| Compound | Space group | System | Method | Remark | Result |
|---|---|---|---|---|---|
| L10 IrMn | - | - | r²SCAN | - | formation energy of the most stable exchange antisite pair 1.31 eV |
| trigonal AlInN2 | P3m1 | - | r²SCAN | - | shear modulus μ 81 GPa; Young modulus 210 GPa |
| Ruddlesden-Popper strontium orthotitanate | I4/mmm | - | derived from HSE06, and from the study of self-trapping (r2SCAN, with the carrier's self-interaction removed), with any spin-orbit correction | - | theoretical E_g (incl. any SOC shift) − STH level depth 1.93 eV |
| tetragonal GaAg2BO4 | I-4 | (101)-oriented surface | r²SCAN | - | surface formation energy 0.59 J/m² |
| rhombohedral Al3Pd4 | R-3 | - | r²SCAN | - | magnetization M 0.00 μ_B/atom |
| Ag6SnF12 | R-3 | neutral Ag vacancy, Ag-rich | r2SCAN+rVV10 | - | defect formation energy 1.22 eV |
| orthorhombic ZnK2Ge2O6 | C222_1 | - | r²SCAN | no self-trapped carrier was found | electron self-trapping energy 0.00 eV |
| Cu3TaSe3S | R3m | - | r²SCAN | - | calculated density 5.98 g/cm³; decomposition energy (negative if stable) -1 meV/atom; energy of cohesion 4.40 eV/atom |
| Mg2ScTaO6 | R3 | - | HSE06 | - | theoretical band gap 6.11 eV |
| rhombohedral NiSb15Si16Te48 | R3 | - | r2SCAN+rVV10 | - | shear modulus μ 14 GPa; Young modulus 35 GPa |
| orthorhombic AlTa4C2 | Cmcm | - | r²SCAN | - | magnetization M 0.00 μ_B/atom |
| monoclinic Sc4SiTe3 | P2/c | - | r2SCAN+rVV10 | - | volume 24.1 Å³/atom |